Simulation summary

Calculations on the reaction PH3(g) + CH3* → PH2* + CH4(g) (exchange with a surface group; the molecule's H atom bonds to the surface group's C atom, and the rest of the molecule stays on the surface) at a surface Ga atom on otherwise clean GaP(110) (with H bonded to a neighboring P, cell area 1.25 nm²) with RPBE//r²SCAN+rVV10 (remark: not checked against measurements) yield an adsorption energy before reaction (negative if bound) of -0.25 eV, a reaction energy (from the separated reactants to the separated products) of -0.65 eV, a reaction energy (from the separated reactants to the adsorbed products, before desorption) of -0.48 eV and a desorption energy of the gaseous product of -0.17 eV.
Calculations on AlHF2* → AlHF* + F* on Pt(111) with optB88-vdW//rev-vdW-DF2 (remark: this method puts whole depositions too far uphill) yield a reaction energy (each species adsorbed separately) of 1.26 eV.
Calculations on layered hexagonal (held flat) AlN with Mg on 25% of the cation sites and Hf on 25% of the cation sites, with the dopants confined to every second basal plane (no applied stress or strain, modeled with an Al24Mg12Hf12N48 cell) with r²SCAN+rVV10 yield an effective coordination number of N of 4.6 and a mean bond length of N of 2.047 Å.
With HSE06, we obtain for O_i point defect near the interface of a-La2O3 on a-SiO2 (host a-La2O3, depth from interface 1: 1.8 Å, bonded neighbors: 4 La at q = +2, 4 La at q = -2) (remark: one site in one model; the defect moves or rebonds away from this site; its depth differs with its charge) a net spin moment (charge state +2) of 0.00 μB, a length of the O atom's shortest bond, to La (charge state +2) of 2.249 Å and an intrinsic atomic orbital (IAO) charge of the O atom (charge state +2) of -0.75 e.
Calculations on interstitial H in amorphous InGaZnO4 of low density (4.75 g/cm³) (168-atom sample no. 8) with HSE06 + transition-state theory with r²SCAN prefactors (remark: a learned potential made the glass; the activation energy is too high, to judge by measurements) yield a log10 of the diffusivity's Arrhenius prefactor in cm²/s (charge +1, 100 to 400 °C) of -1.8.
Calculations on the gas-phase protolysis ZrCl4 + CH3SH → Zr(CH3S)Cl3 + HCl with transition-state theory with Eckart tunneling on ωB97M-V//ωB97X-D3(BJ) (remark: this method missed its lab check on rates) yield a log10 of the rate constant in cm³ molecule⁻¹ s⁻¹ (100 °C, high-pressure limit) of -22.4, a log10 of the rate constant in cm³ molecule⁻¹ s⁻¹ (200 °C, high-pressure limit) of -20.5, a log10 of the rate constant in cm³ molecule⁻¹ s⁻¹ (300 °C, high-pressure limit) of -19.3 and a log10 of the rate constant in cm³ molecule⁻¹ s⁻¹ (400 °C, high-pressure limit) of -18.4.
Calculations on an O atom (neighbours Ga at 1.84 Å (which has 4 O), Ga at 1.87 Å (4 O), Zn at 1.95 Å (4 O)) in Ga-Zn-O in the amorphous phase (Ga:Zn at. ratio 1:1) (undefected host, quenched structure no. 2, broadening width 1 eV, energies corrected to reproduce the experimental peak in ZnO) with LAK with a full core hole on r²SCAN geometries (remark: such values missed their lab check; a learned potential made the glass) yield an onset of the O K-edge absorption (where the cross-section reaches 0.25 Mb) of 532.93 eV, a centroid of the O K-edge absorption (over 528 to 548 eV) of 538.60 eV, a peak energy of the O K-edge absorption (1st of 2 peaks) of 534.5 eV and a peak energy of the O K-edge absorption (2nd of 2 peaks) of 536.9 eV.
Calculations on dmap release from surface-bound Al(C2H5)(dmap) on Al-terminated NiAl(100), with both fragments remaining adsorbed (dmap: 1-dimethylamino-2-propoxide) with rev-vdW-DF2 (remark: this method missed its lab check) yield an activation barrier from the adsorbed reactant of 0.43 eV.
Calculations on a free-standing (112) film of 8 cation layers cut from tetragonal (P42/nmc) ZrO2 (indexed on a 3.6 × 3.6 × 5.2 Å cell, with 1 × (O added as a peroxide) on each face per 37 Å² cell) with r²SCAN+rVV10 (remark: not checked against measurements; the bare film is only metastable) yield an energy change from the bare film (per O added as a peroxide, taking up O2, negative if favorable) of -0.498 eV and a change in ionisation energy from the bare film (from the bulk band edge, mean of both faces) of 0.37 eV.
Calculations on an In atom (bonded to 5 O; 3.79 Å from the defect) at interstitial H (charge +1; as a hydroxyl; nearest metals Ga at 2.3 Å, Ga at 2.4 Å, Ga at 2.7 Å, Ga at 3.0 Å and Ga at 3.0 Å) in amorphous InGaZnO_x (In/Ga/Zn molar ratio 1/4/1) with r2SCAN (remark: not checked against measurements; a learned potential made the glass; without the cell's charged background, about 0.2 eV higher per unit of positive charge; with the core hole its sign may differ) yield an initial-state In 1s binding-energy shift (relative to its element's mean in the defect-free film) of -0.12 eV and an initial-state In 1s binding-energy shift (relative to the same atom without the defect) of 0.01 eV.
Calculations on the reaction SiH2Cl* → SiH2* + Cl* (decomposition of an adsorbed fragment; the group's Cl moves to a surface Si atom that is three or more bonds from its site, and its Si atom bonds to a surface Si atom that is two bonds from its site) at the two atoms of one dimer (Si-SiH2Cl and Si-Cl) on otherwise clean pseudomorphic Si0.5Ge0.5(001)-2×1 on Si (−2.0% in-plane strain) (slab model with a 2.36 nm² lateral cell) with r²SCAN+rVV10 (remark: this method missed its lab check on barriers; a state with two lone dangling bonds may have a lower, spin-polarized form; one random arrangement of the alloy; the reference surface relaxed to a lower form) yield an activation barrier of 0.60 eV and a reverse barrier of 1.19 eV.
Calculations on Co solute at the CSL-matched Mo(110)‖Ru(0001) interface (in place of molybdenum at 1.2 Å from the interface, solute coverage of one atom per 1.05 nm², 15 surface cells matched to 16, twisted by 24.7°, ruthenium under 3% and 0.9% strain) with r2SCAN (remark: not checked against measurements; an idealized interface, with no sites tried inside the Ru) yield a segregation energy from a substitutional site in bulk Mo (negative if bound) of -0.14 eV.
With rev-vdW-DF2, we obtain for NiI2 on Al-terminated Ni2Al3(10-11) (remark: this method missed its lab check) an adsorption energy (negative if bound) of -5.60 eV and a formation energy (against Ni(s), HI(g) and H2(g)) of -4.71 eV.
With HSE06 on r²SCAN geometries, we obtain for an H on metal at an O vacancy holding one H (charge +1) in amorphous In-Zn oxide (In:Zn = 5:1) (remark: such values missed their lab check, which had only other elements; a learned potential made the glass; some sites include a lasting rearrangement of the glass) a size of the quadrupole coupling C_Q of ²H (mean over 21 sites) of 0.048 MHz, a size of the quadrupole coupling C_Q of ²H (lowest of 21 sites) of 0.014 MHz, a size of the quadrupole coupling C_Q of ²H (highest of 21 sites) of 0.081 MHz, a scatter (1σ) of the size of the quadrupole coupling C_Q of ²H (over 21 sites) of 0.014 MHz, a size of the quadrupole coupling C_Q of ²H (mean over the 10 sites where it's bonded to 2 In) of 0.049 MHz and a size of the quadrupole coupling C_Q of ²H (mean over the 4 sites where it's bonded to 3 In) of 0.044 MHz.
Calculations on a C atom (in CH3; bonded to 3 H, and to Si of the surface) of reacted AlMe3 (split into C2H6AlCl (with Cl from the slab, with no bond to the surface) and CH3 (on Si)) on α-cristobalite SiO2(101) with 4.9 Cl per nm² (coverage 0.61 per nm²) with r²SCAN on r²SCAN+rVV10 geometries (remark: other products may be lower) yield a Bader charge of C (ground state) of -0.88 e, a Bader charge of C (with the core hole, counting its charge) of -1.46 e and an adsorbate's gain of Bader electrons with the core hole (which overstates the charge transfer) of 0.21.
Calculations on a Zn atom (bonded to 4 O; 3.84 Å from the defect) at an O vacancy (charge 0; the missing O was bonded to 1 In, 1 Ga and 2 Zn; nearest metals In at 1.6 Å, Ga at 1.9 Å, Zn at 2.1 Å, Zn at 2.1 Å and Zn at 3.5 Å) in amorphous InGaZnO_x (In/Ga/Zn molar ratio 1/3/6) with HSE06 on r²SCAN geometries (remark: such values missed their lab check; a learned potential made the glass) yield a quadrupole coupling C_Q of ⁶⁷Zn of 17.5 MHz.
Calculations on an O atom (bonded to 3 Ga; 3.22 Å from the defect) at an O vacancy holding one H (charge -1; as H on metal; the missing O was bonded to 2 Ga and 1 Zn; nearest metals Ga at 1.4 Å, Ga at 1.8 Å, Zn at 2.8 Å, Ga at 3.2 Å and Ga at 3.3 Å) in Ga-Zn-O in the amorphous phase (Ga:Zn at. ratio 5:1) with LAK on r²SCAN geometries (remark: such values missed their lab check; a learned potential made the glass; metals trap two of the electrons) yield a quadrupole coupling C_Q of ¹⁷O of -3.26 MHz.
With HSE06, we obtain for an O vacancy in amorphous In-Ti oxide (In:Ti = 5:1) (mean over 4 sites with 3 In + 1 Ti around the O site, Fermi level at the conduction band minimum, against ½O2) (remark: a learned potential made the glass; not checked against measurements; single trapped electrons weren't searched, and may be lower in hybrids; some of its traps are shallow in r2SCAN, and may ionise in a larger cell) a formation energy (charge 0) of 3.77 eV.
Calculations on Ag_Ge at the perfect screw dislocation in Ge [Fd-3m] (Burgers vector 1/2⟨110⟩, line along ⟨110⟩, core structure: glide set, reconstructed with a double period, one defect per 16.1 Å of line) with r2SCAN (remark: this method missed its lab check in Si) yield a binding energy to the dislocation (positive if they attract, charge 0) of 1.38 eV.
With HSE06 on r²SCAN geometries, we obtain for an O atom (bonded to 3 Ga; 2.83 Å from the defect) at an O vacancy (charge 0; the missing O was bonded to 3 Ga; nearest metals Ga at 1.4 Å, Ga at 1.6 Å, Ga at 2.3 Å, Ga at 3.1 Å and Ga at 3.6 Å) in non-crystalline Ga2O3 (remark: such values missed their lab check; a learned potential made the glass) a quadrupole coupling C_Q of ¹⁷O of 6.60 MHz.
Calculations on Co adatom on a free-standing 1H-MoSe2 monolayer with two neighbouring V_Se2 column vacancies, top and bottom Se missing in each with HSE06+rVV10 on r²SCAN+rVV10 geometries (remark: the same calculation in r2SCAN+rVV10 missed its lab check; the path didn't fully converge) yield an energy relative to the free atom (at the transition state for passing through) of -2.74 eV and an energy relative to an adatom on the pristine sheet (at the transition state for passing through) of -1.62 eV.
With HSE06, we obtain for interstitial H adjacent to a Ta dopant on a Hf site (H_i–Ta_Hf) in monoclinic HfO2 (charge -1, spin 1/2, about C1 symmetry, nucleus: Hf with 7 O at 2.06 to 2.23 Å, 3.95 Å from the atom with the most spin) (remark: hardly checked against measurements for such a metal; the isotropic part lacks core polarization) an isotropic ¹⁷⁷Hf hyperfine coupling a of 6.55 MHz and an axial ¹⁷⁷Hf hyperfine coupling b (A∥ = a + 2b) of 0.41 MHz.
With r²SCAN+rVV10 on rescaled rev-vdW-DF2 geometries, we obtain for Zr_Co in CoSi2(110) (Co/Si-terminated, site depth 1.9 Å) (Zr moves off-site on relaxation) (remark: the same calculation in rev-vdW-DF2 missed its lab check on pure metals; a host atom moved far off its site) a substitution energy (Zr taken from solid Zr, Co returned to ferromagnetic solid Co) of 0.77 eV and a segregation energy (from the like site 3.8 Å deep, negative if this site is favored) of -1.27 eV.
Calculations on interstitial Li adjacent to a Si vacancy (Li_i–V_Si) in Si (charge +1, spin 1, about C3v symmetry, nucleus: Si with 4 Si at 2.35 to 2.36 Å, 5.78 Å from the atom with the most spin, mean of 6 alike) with DD-PBE0 on HSE06 geometries (remark: the isotropic part lacks core polarization) yield an isotropic ²⁹Si hyperfine coupling a of -3.06 MHz and an axial ²⁹Si hyperfine coupling b (A∥ = a + 2b) of -1.10 MHz.